PBEsol ΔSCF on r2SCAN+rVV10 geometries run on (101)-oriented α-cristobalite SiO2 with a single-silanol surface concentration of 4.9 × 10¹⁴ cm⁻², surface O atom (bonded to Si, and to Ru of the adsorbate; accepting an H bond from O; 0.4 Å below the adsorbate-free surface's top heavy atom) beside the adsorbed product of the step O-Ru(C5H5)* + N2H4 → O-Ru(NHNH2)* + CpH (earlier: RuCp2 binds at O-H and loses Cp as CpH), at a coverage of 0.61/nm² (remark: its lab check passed, but had no case like this; the product may have lower forms) finished: core-level O 1s binding energy (from the vacuum level of the adsorbate-free surface, calibrated to one measured line) = 536.13 eV, core-level O 1s binding-energy shift (relative to the substrate's own line) = -1.81 eV
optB88-vdW//r2SCAN+rVV10 run on a-InGaZnO4 with an OH site density of 6.9 sites/nm², full inhibitor layer of butanethiol (bound by BuSH + OH* → C4H9S* + H2O), 1.16 nm² supercell, coverage of 5.2 molecules/nm² (remark: r2SCAN+rVV10 missed its lab check on layers' densities and losses; one patch of a glass that a learned potential made; the slab has a lower form) finished: mean reaction energy per molecule = -0.61 eV, reaction energy of putting back the most weakly held molecule = -0.28 eV
HSE06-D3(BJ)//r2SCAN+rVV10 run on a-HfO2 with an OH site density of 6.7 sites/nm², reaction Hf(NEtMe)4 → HfC12H32N4(H)* (in which the surface's O-H bond parts, with what it took from the surface in brackets; Hf(NEtMe)4 = tetrakis(ethylmethylamido)hafnium) at a full inhibitor layer of aniline (bound by aniline + OH* → C6H6N* + H2O; 4.2 per nm²), less one molecule per cell,, 1.19 nm² supercell (remark: not checked against measurements; crowded by its periodic images; one patch of a glass that a learned potential made) finished: activation barrier (from the adsorbed state) = 0.31 eV
PBEsol ΔSCF on r2SCAN+rVV10 geometries run on clean (0001) surface of ruthenium, C atom (bonded to H and 2 C, and to Ru of the surface; C-C 1.44 Å, C-surface Ru 2.59 Å) of intact adsorbed PhSH, at a coverage of 0.99/nm² (remark: not checked against measurements; at best metastable, as a reacted form is lower) finished: core-level C 1s binding-energy shift (relative to C bonded to H and 2 C in gaseous PhSH, 1.39 and 1.40 Å from its heavy neighbours, after adding the adsorbate-free surface's work function) = -0.39 eV